Simulation summary

InGaZnO4 (amorphous, low density, 5.53 g/cm³), O atom (bonded to 2 In and 2 Ga; 2.83 Å from the defect) at an O vacancy holding two H (charge +2; as one H on metal and a hydroxyl; the missing O was bonded to 3 In and 1 Ga; nearest metals Ga at 1.9 Å, In at 2.3 Å, In at 2.4 Å, In at 2.6 Å and In at 3.5 Å) by r²SCAN (remark: not checked against measurements; a learned potential made the glass; includes a lasting rearrangement of the glass; without the cell's charged background, about 0.2 eV higher per unit of positive charge; with the core hole its sign may differ) -> O 1s BE shift (initial state only) vs. mean O BE of the defect-free film 0.63 eV, initial-state O 1s core-level binding energy shift relative to the same atom in the defect-free structure 0.26 eV